Calculated properties

## IrMgBiO6 (P-31c), temperature: 300 K
r2SCAN results
median mean free path Λ of thermal energy carriers: 29 nm
median heat-carrier speed: 2.4 km/s
median lifetime of the phonons responsible for heat conduction: 12 ps